crystal & case & theory & remark & bond length averaged over the stretching bonds [Å] \\
\hline
amorphous SiO$_{2}$ surface model (OH coverage = 4.1 nm⁻²) & band of the Si-O stretch of OH bonded to Si (mixed with the bend of OH bonded to Si; motion of the slab's own bonds; the higher in wavenumber of 2 such; one mode per cell) at the reacting site after the step O-H* + SiCl4 → O-SiCl3* + HCl, slab model with a cell area of 1.5 nm² & PBEsol & one small patch, and a learned potential made the glass; another conformer than in r2SCAN+rVV10; the product may have lower forms & 1.638 \\